Calculated properties

Ga2AlTe3 (space group C2/m, monoclinic) | vdW-DF3-opt2 | crystallographic density Dx 4.96 g cm⁻³ | energy above the lowest-energy combination of other phases -1 meV atom⁻¹
Bi7TiSb24Se48 (space group Cm, monoclinic) | r2SCAN+rVV10 | crystallographic density Dx 6.03 g cm⁻³ | energy above the lowest-energy combination of other phases 39 meV atom⁻¹ | E_coh per atom 3.06 eV/atom
CaRh2B2C (space group I4/mmm, tetragonal) | r2SCAN | crystallographic density Dx 6.26 g cm⁻³ | E_coh per atom 5.95 eV/atom | D(EF) 0.574 per eV per atom
Sc3TeS (space group P21/m, monoclinic) | r2SCAN | crystallographic density Dx 4.61 g cm⁻³ | energy above the lowest-energy combination of other phases 95 meV atom⁻¹ | E_coh per atom 4.76 eV/atom | D(EF) 0.66 per eV per atom
cubic HfW2O8 | r2SCAN | crystallographic density Dx 5.80 g cm⁻³ | energy above the lowest-energy combination of other phases 40 meV atom⁻¹ | E_coh per atom 6.77 eV/atom
IrSi29N40 (space group P1, triclinic) | r2SCAN | crystallographic density Dx 3.55 g cm⁻³ | energy above the lowest-energy combination of other phases 69 meV atom⁻¹ | E_coh per atom 5.94 eV/atom
DyNbO4 (space group I41/a) | r2SCAN | crystallographic density Dx 7.17 g cm⁻³ | energy above the lowest-energy combination of other phases -111 meV atom⁻¹
Hf3TaC4 (space group P4/mmm) | r2SCAN | crystallographic density Dx 13.12 g cm⁻³ | energy above the lowest-energy combination of other phases 18 meV atom⁻¹ | E_coh per atom 8.22 eV/atom | D(EF) 0.18 per eV per atom
BaAl(BO3)F2 (space group P-62c, hexagonal) | r2SCAN | crystallographic density Dx 4.47 g cm⁻³ | energy above the lowest-energy combination of other phases -21 meV atom⁻¹ | E_coh per atom 6.21 eV/atom
RbAuSn3 (space group I4mm) | r2SCAN | crystallographic density Dx 7.31 g cm⁻³ | energy above the lowest-energy combination of other phases -3 meV atom⁻¹ | E_coh per atom 3.05 eV/atom | D(EF) 0.41 per eV per atom
Sn2SiS6 (space group Ibam, orthorhombic) | r2SCAN+rVV10 | crystallographic density Dx 3.15 g cm⁻³ | energy above the lowest-energy combination of other phases 100 meV atom⁻¹ | E_coh per atom 3.85 eV/atom
Cu3TaTe2Se2 (space group Cmm2, orthorhombic) | r2SCAN+rVV10 | crystallographic density Dx 6.80 g cm⁻³ | energy above the lowest-energy combination of other phases 2 meV atom⁻¹ | E_coh per atom 4.30 eV/atom
Hf5NiSn3 (space group P63/mcm, hexagonal) | LDA | crystallographic density Dx 12.52 g cm⁻³ | energy above the lowest-energy combination of other phases 20 meV atom⁻¹ | D(EF) 0.82 per eV per atom
Cu15AuP16N32 (space group I-4, tetragonal) | r2SCAN | crystallographic density Dx 5.61 g cm⁻³ | energy above the lowest-energy combination of other phases 53 meV atom⁻¹ | E_coh per atom 4.44 eV/atom
Mg2PtAl (space group P63/mmc, hexagonal) | r2SCAN | crystallographic density Dx 6.35 g cm⁻³ | E_coh per atom 3.93 eV/atom | D(EF) 0.269 per eV per atom
Ti2CSe (space group P63/mmc) | r2SCAN | crystallographic density Dx 5.78 g cm⁻³ | energy above the lowest-energy combination of other phases -72 meV atom⁻¹ | E_coh per atom 6.10 eV/atom | D(EF) 0.28 per eV per atom
Fe2CuGe2 (space group Pmma, orthorhombic) | r2SCAN | crystallographic density Dx 7.89 g cm⁻³ | energy above the lowest-energy combination of other phases 49 meV atom⁻¹ | E_coh per atom 4.18 eV/atom | D(EF) 0.27 per eV per atom
Ba2PbUO6 (space group Fm-3m) | r2SCAN+rVV10 | crystallographic density Dx 7.63 g cm⁻³ | energy above the lowest-energy combination of other phases 107 meV atom⁻¹ | E_coh per atom 5.94 eV/atom
HfZr2N (space group Cmc21, orthorhombic) | r2SCAN | crystallographic density Dx 8.70 g cm⁻³ | energy above the lowest-energy combination of other phases 16 meV atom⁻¹ | E_coh per atom 6.68 eV/atom | D(EF) 0.60 per eV per atom
half-Heusler LiCdP (space group F-43m, cubic) | r2SCAN | crystallographic density Dx 4.42 g cm⁻³ | energy above the lowest-energy combination of other phases -83 meV atom⁻¹ | E_coh per atom 2.58 eV/atom
TbPdSn (space group Pnma, orthorhombic) | r2SCAN | crystallographic density Dx 9.62 g cm⁻³ | energy above the lowest-energy combination of other phases 7 meV atom⁻¹ | D(EF) 0.45 per eV per atom
ZrMoN (space group P4/nmm) | LDA | crystallographic density Dx 8.61 g cm⁻³ | energy above the lowest-energy combination of other phases 27 meV atom⁻¹ | D(EF) 0.41 per eV per atom
LN-type ZnSnO3 | r2SCAN+rVV10 | crystallographic density Dx 6.91 g cm⁻³ | energy above the lowest-energy combination of other phases 22 meV atom⁻¹ | E_coh per atom 4.56 eV/atom
Zn4Se3S (space group I-42m, tetragonal) | r2SCAN+rVV10 | crystallographic density Dx 5.09 g cm⁻³ | energy above the lowest-energy combination of other phases 5 meV atom⁻¹ | E_coh per atom 3.09 eV/atom
BaIn2Te2Se2 (space group F222) | r2SCAN+rVV10 | crystallographic density Dx 5.37 g cm⁻³ | energy above the lowest-energy combination of other phases 41 meV atom⁻¹ | E_coh per atom 3.63 eV/atom
In32SiP31 (space group P-43m, cubic) | r2SCAN+rVV10 | crystallographic density Dx 4.73 g cm⁻³ | energy above the lowest-energy combination of other phases 21 meV atom⁻¹ | E_coh per atom 3.44 eV/atom | D(EF) 0.16 per eV per atom
UHf4C5 (space group R-3m) | r2SCAN+rVV10 | crystallographic density Dx 12.97 g cm⁻³ | energy above the lowest-energy combination of other phases 10 meV atom⁻¹ | E_coh per atom 8.07 eV/atom | D(EF) 0.24 per eV per atom
YIn5 (space group Cmmm, orthorhombic) | r2SCAN | crystallographic density Dx 7.30 g cm⁻³ | energy above the lowest-energy combination of other phases 76 meV atom⁻¹ | E_coh per atom 2.96 eV/atom | D(EF) 0.47 per eV per atom
ZnAlAsS (space group Pmn21, orthorhombic) | r2SCAN+rVV10 | crystallographic density Dx 3.94 g cm⁻³ | energy above the lowest-energy combination of other phases 2 meV atom⁻¹ | E_coh per atom 3.68 eV/atom
PtIn (space group P6/mmm) | r2SCAN+rVV10 | crystallographic density Dx 12.70 g cm⁻³ | E_coh per atom 4.96 eV/atom | D(EF) 0.232 per eV per atom
YFeSi (space group P4/nmm) | r2SCAN | crystallographic density Dx 5.20 g cm⁻³ | energy above the lowest-energy combination of other phases 53 meV atom⁻¹ | D(EF) 0.34 per eV per atom
SrAu3Al3 (space group Pmmn, orthorhombic) | r2SCAN | crystallographic density Dx 9.16 g cm⁻³ | energy above the lowest-energy combination of other phases 16 meV atom⁻¹ | E_coh per atom 3.89 eV/atom | D(EF) 0.28 per eV per atom